Q: What does DFT-PBE give for a (100) slab of Te8S (C2) (11.0 Å film) (remark: doubtful: it includes the strain energy of another functional's geometry)?
A: The surface energy σ is 0.2 J/m^2.

Task: estimate the DFT-PBEsol result for a (001) slab of Ta2HfGe6 (C222) (20.5 Å film).
Answer: surface energy σ 2.2 J/m^2

Task: estimate the PET-OMAD-S (machine-learned potential) result for a (11-20) slab of MoHfN2 (P-6m2) (4.5 Å film).
Answer: surface energy σ 1.8 J/m^2

Task: estimate the PW91 result for a (11-20) slab of hexagonal InN (5.3 Å film) (remark: doubtful: it includes the strain energy of another functional's geometry).
Answer: surface energy σ 1.3 J/m^2